Simulation summary

- Al-substituting Mn at the [001] symmetric tilt Σ5 (310) grain boundary in CsCl-type RhAl, A = 0.84 nm² per solute: RPBE (remark: not checked against measurements) solute segregation energy to the energetically preferred site from a substitutional site in bulk RhAl (negative if bound) -0.02 eV